Computed values

Crystal & Space group & System & Theory & Remark & Overall ΔE per removed atom [eV] \\
\hline
($\bar{1}$11) HfF$_{4}$ surface & - & reaction Hf* + 4 F* + 2 H(Me2amd)(g) → Hf vacancy + HfF2(Me2amd)2(g) + 2 HF(g) (Me2amd = N,N'-dimethylacetamidinate) at a top Hf atom (originally bonded to 6 F), 1.78 nm^2 surface supercell & rev-vdW-DF2//r2SCAN+rVV10 & r2SCAN+rVV10 missed its lab check on which materials etch & 3.06 \\
bulk GaF3 & R-3c & etch reaction GaF3(s) + 2 THF(g) → GaF3(THF)2(g) & HSE06-D3(BJ)//r2SCAN+rVV10 & only r2SCAN+rVV10 has a lab check's verdict & 0.46 \\
amorphous ZrF$_{4}$ & - & reaction Zr* + 4 F* + 3 HI(g) → Zr vacancy + ZrFI3(g) + 3 HF(g) at a top Zr atom (originally bonded to 6 F), 1.39 nm^2 surface supercell & HSE06-D3(BJ)//r2SCAN+rVV10 & r2SCAN+rVV10 missed its lab check on which materials etch; one site of one small amorphous model & 3.35 \\